Simulation summary

crystal & space group & method & remark & formation energy referenced to the R3m phases of Bi$_3$SbSe$_2$Te$_4$ and As$_3$SbSe$_2$Te$_4$ [meV/atom] \\
\hline
monoclinic As5 Bi1 Sb2 Se4 Te8 & Pm & DFT (LDA) & doubtful: it includes the strain energy of another functional's geometry & 20.08 \\